Within HSE06 on r2SCAN geometries, a Zn atom (bonded to 4 O; 3.23 Å from the defect) at an O vacancy holding one H (charge -1; as H on metal; the missing O was bonded to 2 Ga and 1 Zn; nearest metals Ga at 1.9 Å, Zn at 1.9 Å, Ga at 2.4 Å, Zn at 3.2 Å and Ga at 3.3 Å) in amorphous Ga-Zn oxide (Ga:Zn = 1:1) (remark: such values missed their lab check; a learned potential made the glass; metals trap two of the electrons, and in HSE06 such forms are almost never as stable as charge +1) is found to have an electric quadrupole interaction constant C_Q(⁶⁷Zn) of 27.8 MHz.